Calculated properties

compound & space group & system & theory & result \\
\hline
Al2 Cd2 Te5 & C2, monoclinic & - & r2SCAN+rVV10 & theoretical least direct gap 1.99 eV \\
Al2 S3(0001) surface & R32, rhombohedral & - & r2SCAN+rVV10 & ionization potential 5.31 eV \\
Mg6ScHf5N12 & F222 & - & r2SCAN & magnetic moment 0.00 μB/atom \\
La4 Na1 Pd15 & P4/mmm, tetragonal & - & r2SCAN & volume 18.0 Å³/atom \\
Lu16 Ni1 O56 Ti15 & R-3m, rhombohedral & - & HSE06 & theoretical band gap 3.05 eV \\
Al3 Ga1 O6 & R-3, rhombohedral & - & r2SCAN & formation energy -2.99 eV/atom \\
Hf1 Ti2(0001) surface & P6/mmm, hexagonal & - & r2SCAN & surface energy 2.17 J/m2 \\
LuMg2O2(BO3) & Pbam & (201) surface & r2SCAN+rVV10 & surface energy 1.18 J/m2 \\